Within DFT (PBE), cadmium substituting for indium (Cd<sub>In</sub>) (site 1 of 4) in In<sub>2</sub>GaN<sub>3</sub> in P3m1 (x_Cd = 25%) (remark: doubtful) is found to have a total spin moment per cell of 0.164 Bohr magnetons and a maximum local spin moment of 0.108 Bohr magnetons.